* alpha-Al2O3 (R-3c), interstitial Fe, neutral, 2 unpaired electrons, 1e20 defects/cm³: PBEsol (partly with r2SCAN force constants) + T-matrix and Boltzmann transport (remark: the same calculation in r2SCAN missed its lab check; leaves out scattering by the defect's spin or reorientation) mean defect-induced phonon scattering rate at 2 THz 6.7 ns⁻¹, mean defect-induced phonon scattering rate at 3 THz 300 ns⁻¹, mean defect-induced phonon scattering rate at 4 THz 170 ns⁻¹, mean defect-induced phonon scattering rate at 6 THz 200 ns⁻¹, mean defect-induced phonon scattering rate at 8 THz 160 ns⁻¹, mean defect-induced phonon scattering rate at 12 THz 160 ns⁻¹
* wurtzite AlN, point defect As_i, 1 × 10²⁰ cm⁻³ neutral defects, each with 1 unpaired spin: PBEsol (partly with r2SCAN force constants) + T-matrix and Boltzmann transport (remark: the same calculation in r2SCAN missed its lab check; leaves out scattering by the defect's spin or reorientation) mean defect-induced phonon scattering rate at 2 THz 5.8 ns⁻¹, mean defect-induced phonon scattering rate at 3 THz 400 ns⁻¹, mean defect-induced phonon scattering rate at 4 THz 180 ns⁻¹, mean defect-induced phonon scattering rate at 6 THz 180 ns⁻¹, mean defect-induced phonon scattering rate at 8 THz 190 ns⁻¹, mean defect-induced phonon scattering rate at 12 THz 180 ns⁻¹
* rhombohedral ZnInGaO4 (R3m, no. 160), point defect Sr_Ga, ordered approximant, net defect charge -1 e, 1×10²⁶ defects/m³, e-ph scattering omitted: HSE06 (partly with r2SCAN force constants) + T-matrix and Boltzmann transport (remark: the same calculation in r2SCAN missed its lab check on dopants that give free carriers; the defect's scattering is probably a little low; the real, disordered material conducts heat much less well) mean defect-induced phonon scattering rate at 0.5 THz 0.022 ns⁻¹, mean defect-induced phonon scattering rate at 1 THz 0.41 ns⁻¹, mean defect-induced phonon scattering rate at 1.5 THz 3.3 ns⁻¹, mean defect-induced phonon scattering rate at 2 THz 64 ns⁻¹, mean defect-induced phonon scattering rate at 3 THz 73 ns⁻¹, mean defect-induced phonon scattering rate at 4 THz 73 ns⁻¹
* zinc-blende ZnSe (F-43m), C on Se's site, charge -2, no free-carrier scattering, 1e20 defects/cm³: HSE06 (partly with r2SCAN force constants) + T-matrix and Boltzmann transport (remark: the same calculation in r2SCAN missed its lab check on dopants that give free carriers; the defect's scattering is probably a little low) mean defect-induced phonon scattering rate at 0.5 THz 0.049 ns⁻¹, mean defect-induced phonon scattering rate at 1 THz 0.79 ns⁻¹, mean defect-induced phonon scattering rate at 1.5 THz 5.5 ns⁻¹, mean defect-induced phonon scattering rate at 2 THz 53 ns⁻¹, mean defect-induced phonon scattering rate at 3 THz 120 ns⁻¹
* α-Ga2O3 (R-3c), P on O's site, charge +5, P relaxed off the site, like an interstitial beside a vacancy, no free-carrier scattering, 1e20 defects/cm³: r2SCAN + T-matrix and Boltzmann transport (remark: this method missed its lab check on dopants that give free carriers; the defect's scattering is probably a little low) mean defect-induced phonon scattering rate at 1.5 THz 23 ns⁻¹, mean defect-induced phonon scattering rate at 2 THz 93 ns⁻¹, mean defect-induced phonon scattering rate at 3 THz 390 ns⁻¹, mean defect-induced phonon scattering rate at 4 THz 260 ns⁻¹, mean defect-induced phonon scattering rate at 6 THz 250 ns⁻¹, mean defect-induced phonon scattering rate at 8 THz 280 ns⁻¹
* ZnTe (F-43m), Ge on Zn's site, neutral, 1e20 defects/cm³: r2SCAN + T-matrix and Boltzmann transport (remark: this method missed its lab check) mean defect-induced phonon scattering rate at 0.5 THz 2.0 ns⁻¹, mean defect-induced phonon scattering rate at 1 THz 220 ns⁻¹, mean defect-induced phonon scattering rate at 1.5 THz 64 ns⁻¹, mean defect-induced phonon scattering rate at 2 THz 38 ns⁻¹
* beta-Si3N4 (P63/m), Ga on Si's site, neutral, 1 unpaired electron, 1e20 defects/cm³: r2SCAN + T-matrix and Boltzmann transport (remark: this method missed its lab check; leaves out scattering by the defect's spin or reorientation; this method makes the pure crystal's conductivity far too high; sensitive to a small gap between the defect's levels) mean defect-induced phonon scattering rate at 2 THz 1.5 ns⁻¹, mean defect-induced phonon scattering rate at 3 THz 24 ns⁻¹, mean defect-induced phonon scattering rate at 4 THz 75 ns⁻¹, mean defect-induced phonon scattering rate at 6 THz 230 ns⁻¹, mean defect-induced phonon scattering rate at 8 THz 180 ns⁻¹, mean defect-induced phonon scattering rate at 12 THz 140 ns⁻¹
* diamond-cubic Ge (Fd-3m, no. 227), point defect Ir_Ge, charge -1, defect conc. 1E20 cm-3, w/o free-carrier scattering: HSE06 (partly with r2SCAN force constants) + T-matrix and Boltzmann transport (remark: the same calculation in r2SCAN missed its lab check on dopants that give free carriers; rough, as its electronic state depends on the k-points; rough, as an atom is too loosely held to be harmonic; the force constants are rough) mean defect-induced phonon scattering rate at 0.5 THz 36 ns⁻¹, mean defect-induced phonon scattering rate at 1 THz 42 ns⁻¹, mean defect-induced phonon scattering rate at 1.5 THz 31 ns⁻¹, mean defect-induced phonon scattering rate at 2 THz 90 ns⁻¹, mean defect-induced phonon scattering rate at 3 THz 71 ns⁻¹, mean defect-induced phonon scattering rate at 4 THz 27 ns⁻¹
* 4H-SiC, point defect Ti_i, 4H stacking, charge +2, 2 unpaired electrons, free carriers not scattering phonons, defect concentration 1×10²⁰ /cm³: HSE06 (partly with r2SCAN force constants) + T-matrix and Boltzmann transport (remark: the same calculation in r2SCAN missed its lab check on dopants that give free carriers; the defect's scattering is probably a little low; leaves out scattering by the defect's spin or reorientation; from a small supercell, whose images affect the defect strongly) mean defect-induced phonon scattering rate at 2 THz 0.29 ns⁻¹, mean defect-induced phonon scattering rate at 3 THz 1.6 ns⁻¹, mean defect-induced phonon scattering rate at 4 THz 5.8 ns⁻¹, mean defect-induced phonon scattering rate at 6 THz 83 ns⁻¹, mean defect-induced phonon scattering rate at 8 THz 130 ns⁻¹, mean defect-induced phonon scattering rate at 12 THz 160 ns⁻¹